Measurements on Ga0.5In0.5As (alloy, F-43m) find a band gap of 0.72 eV (polycrystal, 300 K, direct, n = 5e16 to 2.5e18 cm-3, photoconductivity). We ran RPBE on CuPt-ordered InGaAs2 in R3m (+1.2% biaxial strain in the (0001) plane) (remark: doubtful: the gap is so narrow that the bands may be crossed or inverted) and found that its calculated E$_{g}$^dir is 0.053 eV.

When AlGa$_{3}$As$_{4}$ in Pmm2, No. 25 (biaxial ε$_{∥}$ = +2%, (100) plane) is calculated with DFT (PBEsol), the unit-cell parameter a is 3.968 angstrom, the lattice parameter b is 8.185 angstrom, the length of lattice vector c is 5.769 angstrom, the calculated density is 4.749 g cm⁻³, the average nearest-neighbour interatomic distance is 2.466 angstrom and the distance from gallium to the closest atom in its first coordination shell is 2.465 angstrom.

Experimentally, Fe3C (cementite, Pnma) at ambient pressure has a saturation moment per atom of 1.2 μB (291 K, average per Fe atom at 18 C). We ran r2SCAN+rVV10 on Fe$_{3}$C in Cmcm, No. 63 (P = 6 GPa) and found that its magnetic moment per atom is 1.62 Bohr magnetons per atom.

We ran MACE-MPA-0 (machine-learned potential) on NiInCo in P3m1, No. 156 and found that its bulk modulus B is 112 GPa.

When TiZnGa2 in P4/mmm (+1.5% uniaxial strain along [001]) is calculated with DFT (PBE), the D(E) averaged from about 0.2 eV below to about 0.2 eV above E$_{F}$ is 0.307 states/eV per atom, the average Fermi velocity is 6.323 10⁵ m/s, the elastic strain energy is 1.625 meV per atom and the σ$_{uniaxial}$ (tensile > 0) is 2.617 GPa.

When CsKF2 in P4/mmm is calculated with GW (G₀W₀@PBE), the calculated electronic band gap is 8.05 eV.

We ran PET-OMat-S (machine-learned potential) on Pb2FeHgO4 in P4/mmm and found that its V/N is 18.6 Å³ per atom.

When Li2Na3Ag3Se4 in Cm is calculated with MACE-MPA-0 (machine-learned potential), the ΔE$_{f}$ is -0.69 eV atom⁻¹.

When MnFeCo in P3m1 is calculated with MACE-MPA-0 (machine-learned potential), the bulk modulus B is 124 GPa.

When ZrHfO$_{4}$ in P$\bar{4}$m2, No. 115 is calculated with HSE06@PBE, the calculated electronic band gap is 6.27 eV.

We ran GFN1-xTB (tight binding) on AlGa$_{2}$P$_{2}$As in P3m1, No. 156 (remark: without LO-TO splitting) and found that its highest Γ-point phonon frequency is 375 cm^-1.

We ran PET-MAD-S 1.6 (machine-learned potential) on Al$_{3}$B$_{5}$Ge in Amm2, No. 38 and found that its minimum optical phonon frequency ω$_{min}$ at the Γ point (imaginary modes negative) is 79.17 cm^-1.

We ran DFT (r2SCAN) on Zr$_{2}$Hf$_{2}$S$_{3}$Se$_{5}$ in P3m1, No. 156 and found that its hole effective mass m$_{h}$* harmonically averaged over directions is 0.284 m_0.

We ran DFT-LDA on Ga2AlN3 in P3m1 and found that its unit-cell parameter a is 3.131 angstrom, its length of lattice vector c is 15.24 angstrom, its calculated density is 5.353 g cm⁻³ and its average nearest-neighbour interatomic distance is 1.904 angstrom.

When GeAs$_{2}$S$_{2}$Te$_{2}$ in Imm2, No. 44 (P = 2 GPa) is calculated with PET-MAD-S 1.6 (machine-learned potential), the V/N is 24.1 Å³ per atom.

Experiment gives Fe0.5Ni0.5 (alloy, Fm-3m) a saturation moment per atom of 1.56 μB (single crystal, 300 K, disordered, volume magnetization). When L10 NiFe in P4/mmm, No. 123 is calculated with RPBE, the magnetic moment per atom is 1.61 Bohr magnetons per atom.